tetragonal Ba6Bi3O2 [I4/mmm] by r2SCAN+rVV10 => unscreened free-electron (Drude) plasma energy 1.61 eV, smallest principal value of unscreened ħω_p 0.27 eV, lowest bulk plasmon energy 1.01 eV, width Δ(ħω) of the transparency band above the plasmon 0.83 eV, solar absorptance at zero transmittance 74 %, visible light transmittance of a 10 nm film 63 %